Relaxed structures from a DFT study of the reaction Rh(C2H4)2(Cp)* → Rh(cyclo[CCHCHCHCH])(C2H4)2* + H* on Rh(211) precovered with 1.7 (Cp) per nm²

They can include metastable forms and reference structures, such as a clean host or a free molecule. Learned potentials proposed many of the starting structures, and made any amorphous part.

A slab (C15H15Rh120), relaxed in rev-vdW-DF2 with the first 60 atoms held:
150
Lattice="13.4753 0 0 -2.6951 13.2031 0 0 0 25" pbc="T T F"
Rh 6.738 0 6
Rh -0.27 1.32 6
Rh 6.199 2.641 6
Rh -0.808 3.961 6
Rh 5.66 5.281 6
Rh -1.347 6.601 6
Rh 5.121 7.922 6
Rh -1.887 9.242 6
Rh 4.582 10.562 6
Rh -2.426 11.883 6
Rh 2.156 0.44 6.778
Rh 8.624 1.76 6.778
Rh 1.617 3.081 6.778
Rh 8.085 4.401 6.778
Rh 1.078 5.721 6.778
Rh 7.546 7.042 6.778
Rh 0.539 8.362 6.778
Rh 7.007 9.682 6.778
Rh 0 11.002 6.778
Rh 6.468 12.323 6.778
Rh 11.05 0.88 7.556
Rh 4.043 2.2 7.556
Rh 10.511 3.521 7.556
Rh 3.504 4.841 7.556
Rh 9.972 6.161 7.556
Rh 2.965 7.482 7.556
Rh 9.433 8.802 7.556
Rh 2.426 10.122 7.556
Rh 8.894 11.443 7.556
Rh 1.887 12.763 7.556
Rh 0 0 8.334
Rh 6.468 1.32 8.334
Rh -0.539 2.641 8.334
Rh 5.929 3.961 8.334
Rh -1.078 5.281 8.334
Rh 5.39 6.601 8.334
Rh -1.617 7.922 8.334
Rh 4.851 9.242 8.334
Rh -2.156 10.562 8.334
Rh 4.312 11.883 8.334
Rh 8.894 0.44 9.112
Rh 1.887 1.76 9.112
Rh 8.355 3.081 9.112
Rh 1.347 4.401 9.112
Rh 7.816 5.721 9.112
Rh 0.808 7.042 9.112
Rh 7.277 8.362 9.112
Rh 0.27 9.682 9.112
Rh 6.738 11.002 9.112
Rh -0.269 12.323 9.112
Rh 4.312 0.88 9.89
Rh 10.78 2.2 9.89
Rh 3.773 3.521 9.89
Rh 10.241 4.841 9.89
Rh 3.234 6.161 9.89
Rh 9.702 7.482 9.89
Rh 2.695 8.802 9.89
Rh 9.163 10.122 9.89
Rh 2.156 11.443 9.89
Rh 8.624 12.763 9.89
Rh 6.18 2.637 10.647
Rh 5.654 5.282 10.639
Rh 13.182 1.317 10.674
Rh 12.647 3.958 10.688
Rh 12.107 6.601 10.674
Rh 5.104 7.924 10.66
Rh 11.573 9.239 10.659
Rh 4.572 10.56 10.66
Rh 11.036 11.876 10.662
Rh 4.026 13.195 10.662
Rh 2.134 0.427 11.385
Rh 8.6 1.741 11.4
Rh 1.575 3.073 11.397
Rh 8.057 4.397 11.395
Rh 1.035 5.722 11.403
Rh 7.516 7.046 11.396
Rh 0.508 8.365 11.414
Rh 6.992 9.693 11.41
Rh -0.015 10.983 11.41
Rh 6.458 12.309 11.414
Rh 11.066 0.864 12.205
Rh 4.035 2.193 12.166
Rh 10.515 3.514 12.169
Rh 3.484 4.85 12.162
Rh 9.978 6.169 12.181
Rh 2.959 7.501 12.189
Rh 9.432 8.822 12.195
Rh 2.425 10.122 12.186
Rh 8.898 11.443 12.192
Rh 1.889 12.738 12.192
Rh 6.449 1.314 13.023
Rh 5.905 3.968 13.019
Rh 5.367 6.604 13.017
Rh 11.85 7.939 13.037
Rh 4.857 9.249 13.029
Rh -2.15 10.569 13.042
Rh 4.307 11.868 13.026
Rh -2.688 13.195 13.024
Rh 12.374 5.297 13.24
Rh 12.93 2.605 13.252
Rh 8.832 0.444 13.683
Rh 1.907 1.74 13.685
Rh 8.268 3.075 13.685
Rh 1.338 4.389 13.723
Rh 7.756 5.716 13.693
Rh 0.822 7.042 13.673
Rh 7.25 8.326 13.675
Rh -0.289 12.341 13.679
Rh 0.222 9.677 13.834
Rh 6.673 10.988 13.828
Rh 4.27 0.897 14.405
Rh 10.614 2.21 14.418
Rh 3.751 3.514 14.404
Rh 10.087 4.801 14.421
Rh 3.219 6.125 14.403
Rh 9.623 7.45 14.405
Rh 2.656 8.78 14.469
Rh 9.094 10.081 14.47
Rh 2.093 11.456 14.472
Rh 8.548 12.751 14.463
C -0.376 2.844 15.477
C 0.276 4.182 15.484
C -0.845 5.16 15.47
H 0.19 1.971 15.82
H -0.67 6.189 15.806
C 11.716 3.015 15.979
C 11.422 4.47 15.978
C 0.379 9.688 15.999
C 6.818 11.015 15.991
H 1.086 4.345 16.22
C 1.465 8.719 16.279
H -0.656 9.463 16.282
C 7.887 10.031 16.276
H 5.779 10.805 16.271
C 0.962 11.02 16.278
C 7.418 12.341 16.268
H 9.512 0.001 16.557
H 1.271 7.689 16.582
H 7.673 9.002 16.567
C 2.671 9.44 16.573
C 9.102 10.735 16.572
C 2.358 10.869 16.573
H 0.353 11.878 16.564
C 8.812 12.168 16.565
H 11.364 2.393 16.817
H 10.857 4.913 16.812
H 3.558 9.02 17.048
H 9.456 12.906 17.046
H 9.98 10.306 17.056
H 2.987 11.62 17.053
